crystal	case	functional	remark	log10 of the equilibrium fractional coverage by the intact molecule, ignoring reactions (250 °C)
Cu(111) (clean surface)	bis(ethylcyclopentadienyl)ruthenium adsorbed on a full inhibitor layer of benzotriazole (bound by benzotriazole → C6H4N3* + ½ H2; 4.7 per nm²), less one molecule per cell,, A = 1.48 nm², P = 10 Pa	transition-state theory on rev-vdW-DF2//r2SCAN+rVV10	not checked against measurements; with estimated vibrations	-10.0
Mo(110), with half a layer of O in threefold hollows (2×1)	aniline adsorbed, 1.12 nm² cell, gas at 10 Pa	transition-state theory on optB88-vdW//r2SCAN+rVV10	not checked against measurements	-1.7
W(110) (clean surface)	pentakis(dimethylamido)tantalum adsorbed on a full inhibitor layer of aniline (bound by aniline → C6H6N* + ½ H2; 2.0 per nm²), less one molecule per cell,, A = 1.48 nm², P = 10 Pa	transition-state theory on optB88-vdW//r2SCAN+rVV10	not checked against measurements; with estimated vibrations	-3.9
amorphous Al2O3 with 7.2 OH per 100 Å² of surface	Mo(CO)6 adsorbed on a full inhibitor layer of bis(dimethylamino)dimethylsilane (bound by SiMe2(NMe2)2 + H* → SiC4H12N* + C2H7N; 1.8 per nm²), less one molecule per cell,, A = 1.11 nm², P = 10 Pa	transition-state theory on rev-vdW-DF2//r2SCAN+rVV10	not checked against measurements; one patch of a glass that a learned potential made; the slab has a lower form; with estimated vibrations	-7.2
amorphous HfO2 with 6.7 OH per 100 Å² of surface	tetrakis(ethylmethylamido)hafnium adsorbed on a full inhibitor layer of trimethoxy(propyl)silane (bound by Si(nPr)(OMe)3 + H* → SiC5H13O2* + CH4O; 2.5 per nm²), A = 1.19 nm², P = 10 Pa	transition-state theory on HSE06-D3(BJ)//r2SCAN+rVV10	not checked against measurements; one patch of a glass that a learned potential made; with estimated vibrations	-9.8
amorphous Ta2O5 with 4.7 OH per 100 Å² of surface	bis(ethylcyclopentadienyl)ruthenium adsorbed on a full inhibitor layer of butylphosphonic acid (bound by BuPO3H2 + OH* → PC4H10O3* + H2O; 4.7 per nm²), less one molecule per cell,, A = 1.27 nm², P = 10 Pa	transition-state theory on ωB97M-V//r2SCAN+rVV10	not checked against measurements; one patch of a glass that a learned potential made; the reference layer relaxed to a lower form; the slab has a lower form; with estimated vibrations	-6.7
amorphous SiO2 with 4.1 OH per 100 Å² of surface	TiI4 adsorbed, A = 1.45 nm², P = 10 Pa	transition-state theory on ωB97M-V//r2SCAN+rVV10	not checked against measurements; one patch of a glass that a learned potential made; the slab has a lower form	-6.4
amorphous Si3N4 with surface densities of 4.3 NH2 and 4.3 NH per nm²	RuO4 adsorbed on a full inhibitor layer of CF3COOH (bound by CF3COOH + NH2* → C2O2F3* + NH3; 3.4 per nm²), less one molecule per cell,, A = 1.16 nm², P = 10 Pa	transition-state theory on rev-vdW-DF2//r2SCAN+rVV10	not checked against measurements; one patch of a glass that a learned potential made; the slab has a lower form; with estimated vibrations	-7.8
bare TiN(100)	tetrakis(dimethylamido)zirconium adsorbed on a full inhibitor layer of butanethiol (bound by BuSH → C4H9S* + ½ H2; 5.6 per nm²), less one molecule per cell,, 1.78 nm² cell, gas at 10 Pa	transition-state theory on r2SCAN+rVV10	not checked against measurements; its electronic state is in doubt; the reference layer relaxed to a lower form; with estimated vibrations	-9.8
Ru(0001) (clean surface)	tetrakis(dimethylamido)titanium adsorbed on a full inhibitor layer of bis(dimethylamino)dimethylsilane (bound by SiMe2(NMe2)2 → SiC6H17N2* + ½ H2; 1.9 per nm²), less one molecule per cell,, A = 1.57 nm², P = 10 Pa	transition-state theory on rev-vdW-DF2//r2SCAN+rVV10	not checked against measurements; it binds more strongly between the inhibitors; rates may be too high at low temperature; with estimated vibrations	-6.1
Cu2O(100) with 5.6 bridging OH per nm² (a model of copper's native oxide)	bis(ethylcyclopentadienyl)ruthenium adsorbed on a full inhibitor layer of (dimethylamino)trimethylsilane (bound by SiMe3(NMe2) + H* → SiC3H9* + C2H7N; 2.8 per nm²), less one molecule per cell,, 1.43 nm² cell, gas at 10 Pa	transition-state theory on optB88-vdW//r2SCAN+rVV10	not checked against measurements; with estimated vibrations	-4.9
amorphous MoO3 with an OH density of 4.1 nm⁻², as a model of native Mo oxide	bis(2,4-dimethylpentadienyl)ruthenium adsorbed, A = 1.46 nm², P = 10 Pa	transition-state theory on rev-vdW-DF2//r2SCAN+rVV10	not checked against measurements; a structure isn't fully relaxed; includes a surface proton's move; its electronic state is in doubt; one patch of a glass that a learned potential made; with estimated vibrations	-5.8
hydroxylated monoclinic ZrO2(-111), with 4.5 bridging OH per nm²	acetic acid adsorbed, 1.33 nm² cell, gas at 10 Pa	transition-state theory on r2SCAN+rVV10	not checked against measurements; includes a rearrangement of the surface	0.0
Si(100)-(2×1) with H-Si-Si-H surface dimers (one H per dimer atom)	(cyclopentadienyl)tris(dimethylamido)hafnium adsorbed, A = 1.18 nm², P = 10 Pa	transition-state theory on HSE06-D3(BJ)//r2SCAN+rVV10	not checked against measurements	-8.1
cobalt (0001) with 100% of its fcc hollows filled by adsorbed H	H2 adsorbed, A = 0.84 nm², P = 10 Pa	transition-state theory on r2SCAN+rVV10	not checked against measurements	-6.5
amorphous TiO2 with 4.1 OH per 100 Å² of surface	bis(cyclopentadienyl)dihydridomolybdenum adsorbed, A = 1.46 nm², P = 10 Pa	transition-state theory on rev-vdW-DF2//r2SCAN+rVV10	not checked against measurements; one patch of a glass that a learned potential made	-2.6